DFT results

[rev-vdW-DF2] BH3* → BH2* + H* on Ru(0001) precovered with 5.9 Cl/nm², 1.02 nm² of surface per periodic cell (remark: this method missed its lab check on clean surfaces' barriers; any barrier to entering the layer is left out): Ea,app (from the gas-phase reactant) = -2.00 eV
[optB88-vdW//rev-vdW-DF2] MoOCl4* → MoOCl3* + Cl* on Mo(110) precovered with 5.3 O/nm², 1.12 nm² of surface per periodic cell (remark: the same calculation in rev-vdW-DF2 missed its lab check on clean surfaces' barriers; the layer rearranges into a higher form than its reference, and a lower one may exist): Ea,app (from the gas-phase reactant) = -4.81 eV
[rev-vdW-DF2] F loss from TiF4* to form TiF3* and F* on the Si-terminated (111) facet of C54-type TiSi2 already bearing 17.6 Ti adatoms per nm², 1.36 nm² of surface per periodic cell (remark: this method missed its lab check on clean surfaces' barriers; the saddle has no imaginary mode on a rigid slab): Ea,app (from the gas-phase reactant) = -4.46 eV
[r²SCAN+rVV10//rev-vdW-DF2] N2H4(ad) → 2 NH2(ad) on Rh(111) (NH precoverage: 4.0 nm⁻²), 1.01 nm² of surface per periodic cell (remark: the same calculation in rev-vdW-DF2 missed its lab check on clean surfaces' barriers; any barrier to entering the layer is left out; the slab's lower magnetic state isn't used): Ea,app (from the gas-phase reactant) = -0.91 eV
[RPBE//rev-vdW-DF2] the reaction CH3CH2CH3* → CH3CH2CH2* + H* on Ir(211): Ea,app (from the gas-phase reactant) = 0.63 eV
[RPBE//rev-vdW-DF2] Al(CH3)3_ads → Al(CH3)2_ads + CH3_ads on CuAl2(001) (θ phase, Al termination, 8.2 preadsorbed Cl/nm²), 1.46 nm² of surface per periodic cell (remark: the surface itself rearranges; the layer rearranges into a higher form than its reference, and a lower one may exist; any barrier to entering the layer is left out): Ea,app (from the gas-phase reactant) = 1.41 eV
[r²SCAN+rVV10//rev-vdW-DF2] SiCl3N(C(CH3)(NCH3))(CH3)* → Me-amd* + SiCl3* on the Ni/Si-terminated NiSi(111) surface, Me-amd: N,N'-dimethylacetamidinate (remark: the same calculation in rev-vdW-DF2 missed its lab check; only an estimate, as no saddle converged): Ea,app (from the gas-phase reactant) = -0.70 eV
[rev-vdW-DF2] reaction Ti(CH3CH(CH3)O)4* → Ti(CH3CH(CH3)O)3(CH3C(CH3)O)* + H* on Al-terminated Al3Ti(110) precovered with 5.9 CH3 per nm², 1.87 nm² of surface per periodic cell (remark: this method missed its lab check on clean surfaces' barriers; the barrier may be too low, as DFT didn't follow the whole path): Ea,app (from the gas-phase reactant) = 0.88 eV
[optB88-vdW//rev-vdW-DF2] AlClI2(ads) → AlClI(ads) + I(ads) on CoAl(110) with mixed Al/Co termination (remark: the same calculation in rev-vdW-DF2 missed its lab check): Ea,app (from the gas-phase reactant) = -3.23 eV
[RPBE//rev-vdW-DF2] the reaction Si3H8* → SiH3SiH2* + SiH3* on Co/Si-terminated CoSi2(110) (remark: a lower path, on which other bonds change too, may exist; it probably has a faster way to split; only an estimate, as no saddle converged; a reactant or product has no intact minimum): Ea,app (from the gas-phase reactant) = 0.12 eV
[r²SCAN+rVV10//rev-vdW-DF2] the reaction Ni(acac)2* → Ni(CH3C(O)CC(CH3)O)(acac)* + H* on Al/Ni-terminated NiAl(110) precovered with 12.2 Al per nm², 1.64 nm² cell, acac: acetylacetonate (remark: the same calculation in rev-vdW-DF2 missed its lab check on clean surfaces' barriers): Ea,app (from the gas-phase reactant) = -2.14 eV
[optB88-vdW//rev-vdW-DF2] Al(CH3)Br2* → AlBr2* + CH3* on W(110) (remark: the same calculation in rev-vdW-DF2 missed its lab check; only an estimate, as no saddle converged; a reactant or product has no intact minimum): Ea,app (from the gas-phase reactant) = -0.76 eV
[RPBE//rev-vdW-DF2] dissociation of SiCl3N(C(CH3)(NCH(CH3)2))(CH(CH3)2)* into SiCl2N(C(CH3)(NCH(CH3)2))(CH(CH3)2)* and Cl* on the Si-terminated NiSi2(111) surface (remark: the saddle is mainly another motion than the bond's breaking): Ea,app (from the gas-phase reactant) = 2.44 eV
[r²SCAN+rVV10//rev-vdW-DF2] AlH2(CH3)(ads) → AlH(CH3)(ads) + H(ads) on IrAl(110) with mixed Al/Ir termination (remark: the same calculation in rev-vdW-DF2 missed its lab check): Ea,app (from the gas-phase reactant) = -4.27 eV